Task: estimate the hybrid DFT (HSE06) result for ordered Mg₀.₅Cd₀.₅O [R-3m].
Answer: complexity factor of the electrons in HSE06 1, electron mass in HSE06, in the lightest direction 0.25 mₑ, electron mass in HSE06, in the heaviest direction 0.28 mₑ, assured complexity factor of the electrons in HSE06 1, assured density-of-states mass of the electrons in HSE06 0.26 mₑ and least vertical distance from the electrons' band to the next, near its edge, in HSE06, up to 5 eV 4.64 eV

Task: estimate the hybrid DFT (HSE06) result for barium digermanate [Cmce].
Answer: complexity factor of the electrons in HSE06 1, electron mass in HSE06, in the lightest direction 0.28 mₑ, electron mass in HSE06, in the heaviest direction 0.48 mₑ, least vertical distance from the electrons' band to the next, near its edge, in HSE06 0.58 eV, assured complexity factor of the electrons in HSE06 1 and assured density-of-states mass of the electrons in HSE06 0.33 mₑ

Q: What does hybrid DFT (HSE06) give for lutetium gallium garnet [Ia-3d]?
A: The complexity factor of the electrons in HSE06 is 1, the electron mass in HSE06, in the lightest direction is 0.33 mₑ, the electron mass in HSE06, in the heaviest direction is 0.33 mₑ, the least vertical distance from the electrons' band to the next, near its edge, in HSE06 is 1.61 eV, the assured complexity factor of the electrons in HSE06 is 1 and the assured density-of-states mass of the electrons in HSE06 is 0.32 mₑ.

Q: What does hybrid DFT (HSE06) give for MgGa2GeN4 [Pmn21]?
A: The complexity factor of the electrons in HSE06 is 1, the electron mass in HSE06, in the lightest direction is 0.23 mₑ, the electron mass in HSE06, in the heaviest direction is 0.24 mₑ, the least vertical distance from the electrons' band to the next, near its edge, in HSE06 is 2.31 eV, the assured complexity factor of the electrons in HSE06 is 1 and the assured density-of-states mass of the electrons in HSE06 is 0.23 mₑ.

Q: What does hybrid DFT (HSE06) give for Bi₃TaO₇ [C222₁]?
A: The complexity factor of the electrons in HSE06 is 2.2, the electron mass in HSE06, in the lightest direction is 1.45 mₑ, the electron mass in HSE06, in the heaviest direction is 2.09 mₑ, the least vertical distance from the electrons' band to the next, near its edge, in HSE06 is 0.11 eV, the assured complexity factor of the electrons in HSE06 is 0.9 and the assured density-of-states mass of the electrons in HSE06 is 1.06 mₑ.

Q: What does hybrid DFT (HSE06) give for Ba₇SrTi₈O₂₄ [I4mm]?
A: The complexity factor of the electrons in HSE06 is 2.3, the electron mass in HSE06, in the lightest direction is 0.46 mₑ, the electron mass in HSE06, in the heaviest direction is 9.20 mₑ, the least vertical distance from the electrons' band to the next, near its edge, in HSE06 is 0.01 eV, the assured complexity factor of the electrons in HSE06 is 2.3 and the assured density-of-states mass of the electrons in HSE06 is 1.17 mₑ.

Task: estimate the hybrid DFT (HSE06) result for Hf₃SnO₈ [P2].
Answer: complexity factor of the electrons in HSE06 1, electron mass in HSE06, in the lightest direction 0.89 mₑ, electron mass in HSE06, in the heaviest direction 1.73 mₑ, least vertical distance from the electrons' band to the next, near its edge, in HSE06 1.11 eV, assured complexity factor of the electrons in HSE06 1 and assured density-of-states mass of the electrons in HSE06 1.08 mₑ

Q: What does hybrid DFT (HSE06) give for Ba₂Bi₂O₅ [P2₁/c]?
A: The complexity factor of the electrons in HSE06 is 1, the electron mass in HSE06, in the lightest direction is 0.44 mₑ, the electron mass in HSE06, in the heaviest direction is 0.79 mₑ, the least vertical distance from the electrons' band to the next, near its edge, in HSE06 is 0.85 eV, the assured complexity factor of the electrons in HSE06 is 1 and the assured density-of-states mass of the electrons in HSE06 is 0.61 mₑ.

Task: estimate the hybrid DFT (HSE06) result for Sm2HgO4 [C2/m] (remark: without spin-orbit coupling).
Answer: complexity factor of the electrons in HSE06 1.1, electron mass in HSE06, in the lightest direction 0.74 mₑ, electron mass in HSE06, in the heaviest direction 3.03 mₑ, least vertical distance from the electrons' band to the next, near its edge, in HSE06 1.52 eV, assured complexity factor of the electrons in HSE06 1.1 and assured density-of-states mass of the electrons in HSE06 1.32 mₑ

Q: What does hybrid DFT (HSE06) give for Sr₂(O₂)F₂ [C2/m]?
A: The complexity factor of the electrons in HSE06 is 2.9, the electron mass in HSE06, in the lightest direction is 0.55 mₑ, the electron mass in HSE06, in the heaviest direction is 2.81 mₑ, the least vertical distance from the electrons' band to the next, near its edge, in HSE06 is 1 eV, the assured complexity factor of the electrons in HSE06 is 1.1 and the assured density-of-states mass of the electrons in HSE06 is 0.83 mₑ.

Task: estimate the hybrid DFT (HSE06) result for BaAs₂O₆ [C2/c].
Answer: complexity factor of the electrons in HSE06 1, electron mass in HSE06, in the lightest direction 0.46 mₑ, electron mass in HSE06, in the heaviest direction 0.67 mₑ, least vertical distance from the electrons' band to the next, near its edge, in HSE06 1.57 eV, assured complexity factor of the electrons in HSE06 1 and assured density-of-states mass of the electrons in HSE06 0.50 mₑ

Task: estimate the hybrid DFT (HSE06) result for Mg2GeSiN4 [Pmn21].
Answer: complexity factor of the electrons in HSE06 1, electron mass in HSE06, in the lightest direction 0.24 mₑ, electron mass in HSE06, in the heaviest direction 0.40 mₑ, least vertical distance from the electrons' band to the next, near its edge, in HSE06 1.71 eV, assured complexity factor of the electrons in HSE06 1 and assured density-of-states mass of the electrons in HSE06 0.32 mₑ